Simulation summary

With r2SCAN+rVV10, we obtain for the reaction Ru(tmm)(CO)3 → Ru(tmm)(CO)2* + CO* (Ru(tmm)(CO)3 = tricarbonyl(trimethylenemethane)ruthenium) at a full inhibitor layer of 1,2-ethanedithiol (bound by ethanedithiol → C2H5S2* + ½ H2; 3.4 per nm²) on TiN (100), bare (1.78 nm² supercell) (remark: not checked against measurements; an unconfirmed saddle; the reference layer relaxed to a lower form) a transition-state energy referenced to the reactants at infinite separation of 1.26 eV and a TS energy on the inhibited surface relative to that on the uninhibited surface, each at its best site of 2.03 eV. With transition-state theory on rev-vdW-DF2//r2SCAN+rVV10, we obtain for MoCl5 adsorbed on a full inhibitor layer of aniline (bound by aniline → C6H6N* + ½ H2; 3.9 per nm²), less one molecule per cell, on bare Cu(100) (1.01 nm² cell, gas at 10 Pa) (remark: not checked against measurements; the inhibitors move aside, over an unknown barrier; with estimated vibrations) a log10 of the equilibrium fractional coverage of the molecular (non-dissociated) precursor state at 400 °C, ignoring its reactions of 0.0. Calculations on H2 adsorbed on amorphous TiO2 (4.1 OH per nm²) that has undergone O-H* + MoOCl4 → O-MoOCl3* + HCl (cell footprint 1.46 nm², gas pressure set to 10 Pa) with transition-state theory on r2SCAN+rVV10 (remark: not checked against measurements; one patch of a glass that a learned potential made) yield a log10 of the equilibrium fractional coverage of the molecular (non-dissociated) precursor state at 250 °C, ignoring its reactions of -7.5. With optB88-vdW//r2SCAN+rVV10, we obtain for HfCl4 adsorbed on a full inhibitor layer of (dimethylamino)trimethylsilane (bound by SiMe3(NMe2) + H* → SiC3H9* + C2H7N; 2.8 per nm²), less one molecule per cell, on hydroxylated wurtzite ZnO(0001), with 5.6 bridging OH per nm² (1.44 nm² cell) (remark: not checked against measurements; includes a rearrangement of the surface; the polar slab has an unscreened field) an adsorption energy of the intact molecule, negative when bound of -3.44 eV. Calculations on the reaction MoCl5 → MoCl4* + Cl* (opening one of the surface's Si-Si bonds) on hydrogen-terminated silicon (110) surface with one H atom on each topmost Si (cell footprint 1.25 nm², gas pressure set to 10 Pa) with transition-state theory on r2SCAN+rVV10 (remark: this method missed its lab check on sticking probabilities; a higher saddle may lie on the way; a spin crossing wasn't calculated; other bonds change too; with estimated vibrations) yield a log10(A / s⁻¹) for the reaction from the adsorbed state at 250 °C of 12.2 and a log10 of the rate constant from the adsorbed state in s⁻¹ at 250 °C of -0.5. Calculations on the reaction Mo(CO)5* + H2 → Mo(CO)5(H2) (which leaves the surface) on wurtzite CoO(0001) with 5.7 bridging OH per nm² (a model of cobalt's native oxide), carrying the product of Mo(CO)6 → Mo(CO)5* + CO (cell footprint 1.40 nm², gas pressure set to 10 Pa) with transition-state theory on optB88-vdW//r2SCAN+rVV10 (remark: not checked against measurements; this method nearly closes the oxide's gap) yield an Arrhenius activation energy of the reaction from the adsorbed state at 250 °C of 0.78 eV, a log10 of the rate constant from the adsorbed state in s⁻¹ at 250 °C of 4.1, a log kb (base 10, backward reaction, s⁻¹) at 250 °C of 10.0 and a log10 of the reaction probability per surface collision at 250 °C of -8.8. With transition-state theory on r2SCAN+rVV10, we obtain for the reaction Ru(EtCp)* + H2 → RuH* + EtCpH on amorphous Ta2O5 with 4.7 OH per nm² after the reaction O-H* + Ru(EtCp)(NC4H4) → O-Ru(EtCp)* + pyrrole (cell footprint 1.27 nm², gas pressure set to 10 Pa) (remark: not checked against measurements; one patch of a glass that a learned potential made; the slab has a lower form) a kB T² d ln k_des/dT for the gaseous product at 250 °C of 1.99 eV, a log10(A_des / s⁻¹) for the gaseous product at 250 °C of 18.8 and a log10 of the desorption rate constant of the gaseous product in s⁻¹ at 250 °C of -0.3. Calculations on bis(cyclopentadienyl)cobalt adsorbed on a full inhibitor layer of (dimethylamino)trimethylsilane (bound by SiMe3(NMe2) → SiC5H14N* + ½ H2; 1.9 per nm²), less one molecule per cell, on Ru(0001) (clean surface) (1.57 nm² supercell) with transition-state theory on optB88-vdW//r2SCAN+rVV10 (remark: not checked against measurements; with estimated vibrations) yield an Arrhenius Ea for molecular desorption at 250 °C of 1.40 eV, a log10 of the first-order rate constant for molecular desorption in s⁻¹ at 150 °C of 1.1, a log10 of the first-order rate constant for molecular desorption in s⁻¹ at 250 °C of 4.3 and a log10 of the first-order rate constant for molecular desorption in s⁻¹ at 350 °C of 6.5. Calculations on the reaction Ta(NtBu)(NMe2)3 → C10H26N4Ta* + H* (by C-H scission; Ta(NtBu)(NMe2)3 = (tert-butylimido)tris(dimethylamido)tantalum) at a full inhibitor layer of butanethiol (bound by BuSH → C4H9S* + ½ H2; 6.1 per nm²) on bare W(110) (1.48 nm² cell, gas at 10 Pa) with transition-state theory on rev-vdW-DF2//r2SCAN+rVV10 (remark: not checked against measurements; from a constrained structure, not a true saddle; the final products' energy is unknown; with estimated vibrations) yield a log10(net TOF / s⁻¹) at 150 °C, without competing reactions of -79.9, a log10(net TOF / s⁻¹) at 250 °C, without competing reactions of -66.0 and a log10(net TOF / s⁻¹) at 350 °C, without competing reactions of -56.5. Calculations on (cyclopentadienyl)tris(dimethylamido)hafnium adsorbed on bare amorphous HfO2 (1.19 nm² cell, gas at 10 Pa) with transition-state theory on optB88-vdW//r2SCAN+rVV10 (remark: not checked against measurements; crowded by its periodic images; one patch of a glass that a learned potential made) yield a log10 of the equilibrium fractional coverage of the molecular (non-dissociated) precursor state at 250 °C, ignoring its reactions of 0.0. Calculations on the reaction HfCl4 → HfCl3* + Cl* at a full inhibitor layer of (dimethylamino)trimethylsilane (bound by SiMe3(NMe2) → SiC5H14N* + ½ H2; 2.0 per nm²), less one molecule per cell, on bare Rh(111) (0.99 nm² cell, gas at 10 Pa) with transition-state theory on r2SCAN+rVV10 (remark: not checked against measurements; r2SCAN+rVV10's magnetism here may be an artefact; with estimated vibrations) yield an Arrhenius activation energy of the reaction from the adsorbed state at 250 °C of 0.31 eV, a log10(A / s⁻¹) for the reaction from the adsorbed state at 250 °C of 13.1, a log10 of the rate constant from the adsorbed state in s⁻¹ at 250 °C of 10.1, a log kb (base 10, backward reaction, s⁻¹) at 250 °C of 6.7 and a log10 of the site-normalised forward rate (s⁻¹) at 250 °C, reverse step neglected of 4.1. With transition-state theory on HSE06-D3(BJ)//r2SCAN+rVV10, we obtain for the reaction HfCl4 → HfCl3* + Cl* at a full inhibitor layer of butanethiol (bound by BuSH + OH* → C4H9S* + H2O; 5.8 per nm²) on hydroxylated (0001) surface of hexagonal La2O3 with 10.0 OH groups per nm² (cell footprint 1.20 nm², gas pressure set to 10 Pa) (remark: not checked against measurements; an unconfirmed saddle; includes a rearrangement of the surface; other bonds change too; the inhibitors move aside, over an unknown barrier; the product can fall back, so it assumes a further step that takes 1 s; the slab has a lower form; the surface has many forms, and lower ones may exist; with estimated vibrations) a log10(net TOF / s⁻¹) at 150 °C, without competing reactions of -24.8, a log10(net TOF / s⁻¹) at 250 °C, without competing reactions of -22.7 and a log10(net TOF / s⁻¹) at 350 °C, without competing reactions of -21.3. With transition-state theory on r2SCAN+rVV10, we obtain for the reaction O-H* + Ir(acac)3 → O-Ir(acac)2* + Hacac (Ir(acac)3 = tris(acetylacetonato)iridium) at a full inhibitor layer of (dimethylamino)trimethylsilane (bound by SiMe3(NMe2) + H* → SiC3H9* + C2H7N; 0.7 per nm²) on SiOCH model surface of methylated a-SiO2 (2.8 Si-CH3/nm², 1.4 OH/nm²) (cell footprint 1.45 nm², gas pressure set to 10 Pa) (remark: not checked against measurements; one patch of a glass that a learned potential made; the slab may have a lower form; with estimated vibrations) a log10(A_des / s⁻¹) for the gaseous product at 250 °C of 19.3, a log10 of the desorption rate constant of the gaseous product in s⁻¹ at 250 °C of 3.8 and a log10 of the reaction probability per surface collision at 250 °C of -24.9. With RPBE//r2SCAN+rVV10, we obtain for the reaction C2H5O* + H2O → EtOH + OH* at a full inhibitor layer of ethanol (bound by EtOH → C2H5O* + H*; 5.1 per nm²) on bare C54-phase TiSi2(001) (1.57 nm² supercell) (remark: r2SCAN+rVV10 missed its lab check on layers' densities and losses; other bonds change too; the reference surface relaxed to a lower form; the slab has a lower form; the surface rearranged as it relaxed) a ΔEr for forming the adsorbed products from the non-interacting reactants of 0.29 eV, an overall energy change of reaction from isolated reactants to isolated products of 0.07 eV and a desorption energy of the gaseous by-product of -0.21 eV. Calculations on H2O adsorbed on a full inhibitor layer of ethanol (bound by EtOH → C2H5O* + ½ H2; 5.4 per nm²) on Co(0001) (clean surface) (cell footprint 1.47 nm², gas pressure set to 10 Pa) with transition-state theory on r2SCAN+rVV10 (remark: this method missed its lab check on layers' densities and losses; includes a rearrangement of the surface) yield a log10 of the equilibrium fractional coverage of the molecular (non-dissociated) precursor state at 250 °C, ignoring its reactions of -12.7. With transition-state theory on rev-vdW-DF2//r2SCAN+rVV10, we obtain for the reaction Hf(OiPr)4 → C12H27HfO4* + H* (by C-H scission; Hf(OiPr)4 = tetraisopropoxohafnium) on Pt(111) (clean surface) (cell footprint 1.67 nm², gas pressure set to 10 Pa) (remark: this method missed its lab check on sticking probabilities; its electronic state is in doubt) an Arrhenius activation energy of the reaction from the adsorbed state at 250 °C of 0.26 eV, a log10 of the rate constant from the adsorbed state in s⁻¹ at 250 °C of 11.5, a log kb (base 10, backward reaction, s⁻¹) at 250 °C of 6.8 and a log10 of the reaction probability per surface collision at 250 °C of 0.0. Calculations on the reaction C5H14NSi* → CH3* + C4H11NSi* at a full inhibitor layer of (dimethylamino)trimethylsilane (bound by SiMe3(NMe2) → SiC5H14N* + H*; 2.7 per nm²) on bare CoSi2(111), ending in a Si-Co-Si trilayer (1.10 nm² cell) with r2SCAN+rVV10 (remark: this method missed its lab check on layers' densities and losses; the products may lie far above their lowest places) yield a ΔEr (products adsorbed on the surface) of 0.21 eV. With rev-vdW-DF2//r2SCAN+rVV10, we obtain for tetrakis(dimethylamido)hafnium adsorbed on a full inhibitor layer of bis(dimethylamino)dimethylsilane (bound by SiMe2(NMe2)2 + H* → SiC4H12N* + C2H7N; 1.9 per nm²), less one molecule per cell, on disordered RuO2 layer on Ru(0001), with 3.8 OH per nm² (a model of ruthenium's native oxide) (1.57 nm² cell) (remark: not checked against measurements; its electronic state is in doubt; one patch of a glass that a learned potential made) an adsorption energy of the intact molecule, negative when bound of -1.67 eV. With optB88-vdW//r2SCAN+rVV10, we obtain for the reaction N-[C6H12BO2]* + Hf(NMe2)4 → N-Hf(NMe2)3* + [C6H12BO2]NMe2 (Hf(NMe2)4 = tetrakis(dimethylamido)hafnium) at a full inhibitor layer of pinacolborane (bound by HBpin + H* → BC6H12O2* + H2; 1.7 per nm²), less one molecule per cell, on amorphous Si3N4 surface with 4.3 NH2 nm⁻² and 4.3 NH nm⁻² (1.16 nm² supercell) (remark: not checked against measurements; its edge-sharing tetrahedra may be unusually reactive; one patch of a glass that a learned potential made; the slab has a lower form) a transition-state energy referenced to the reactants at infinite separation of 0.91 eV, a ΔEr for forming the adsorbed products from the non-interacting reactants of 0.15 eV and an overall energy change of reaction from isolated reactants to isolated products of -0.59 eV. Calculations on the reaction MoO2Cl2 → MoO2Cl2* (in which the surface's Ge-Si bond parts) on 2×1 reconstruction of the Si0.5Ge0.5 (100) surface terminated with one hydrogen per dimerized atom (1.22 nm² supercell) with HSE06-D3(BJ)//r2SCAN+rVV10 (remark: not checked against measurements; a structure isn't fully relaxed; one random arrangement of the alloy) yield an energy change from isolated reactants to adsorbed products, surface annealed of -1.29 eV. With transition-state theory on rev-vdW-DF2//r2SCAN+rVV10, we obtain for the reaction CH3O3S* + H2 → MeSO3H + H* at a full inhibitor layer of methanesulfonic acid (bound by MeSO3H → CH3SO3* + ½ H2; 5.9 per nm²) on Mo(110) (clean surface) (cell footprint 1.54 nm², gas pressure set to 10 Pa) (remark: r2SCAN+rVV10 missed its lab check on layers' densities and losses; a higher saddle may lie on the way; an unconfirmed saddle; the loss may only thin the layer; with estimated vibrations) a log10(net TOF / s⁻¹) at 150 °C, without competing reactions of -8.1, a log10(net TOF / s⁻¹) at 250 °C, without competing reactions of -5.2, a log10(net TOF / s⁻¹) at 350 °C, without competing reactions of -3.5 and a log10(net TOF / s⁻¹) at 450 °C, without competing reactions of -2.4. With optB88-vdW//r2SCAN+rVV10, we obtain for the reaction [C5H4N]H* + MoCl5 → [C5H4N]MoCl4* + HCl at a full inhibitor layer of pyridine (bound by pyridine → C5H4N* + H*; 2.0 per nm²) on a-MoO3 surface (4.1 OH nm⁻²) representing the native oxide of molybdenum (1.46 nm² supercell) (remark: not checked against measurements; a structure isn't fully relaxed; its electronic state is in doubt; may be too low, as electrons probably enter the slab's coarsely sampled conduction band; one patch of a glass that a learned potential made) a ΔEr for forming the adsorbed products from the non-interacting reactants of -1.42 eV. With transition-state theory on rev-vdW-DF2//r2SCAN+rVV10, we obtain for the reaction C8H17S* + H2 → OctSH + H* at a full inhibitor layer of 1-octanethiol (bound by OctSH + OH* → C8H17S* + H2O; 4.5 per nm²) on amorphous Al2O3 with 7.2 OH per nm² (1.11 nm² cell, gas at 10 Pa) (remark: r2SCAN+rVV10 missed its lab check on layers' densities and losses; one patch of a glass that a learned potential made; the slab has a lower form) an Arrhenius activation energy of the reaction from the adsorbed state at 250 °C of 1.37 eV, a log10 of the rate constant from the adsorbed state in s⁻¹ at 250 °C of -1.7, a log kb (base 10, backward reaction, s⁻¹) at 250 °C of 6.4, a kB T² d ln k_des/dT for the gaseous product at 250 °C of 0.83 eV, a log10 of the desorption rate constant of the gaseous product in s⁻¹ at 250 °C of 11.3 and a log10 of the reaction probability per surface collision at 250 °C of -16.2. Calculations on the reaction O-H* + Ru(EtCp)2 → O-Ru(EtCp)* + EtCpH (Ru(EtCp)2 = bis(ethylcyclopentadienyl)ruthenium) at a full inhibitor layer of aniline (bound by aniline + OH* → C6H6N* + H2O; 4.3 per nm²), less one molecule per cell, on amorphous InGaZnO4 film surface with an areal OH density of 6.9/nm² (1.16 nm² supercell) with optB88-vdW//r2SCAN+rVV10 (remark: not checked against measurements; a spectator ligand has slipped on or left its metal; from a constrained structure, not a true saddle; one patch of a glass that a learned potential made; the slab has a lower form) yield a transition-state energy referenced to the reactants at infinite separation of 2.07 eV and a TS energy on the inhibited surface relative to that on the uninhibited surface, each at its best site of 1.76 eV.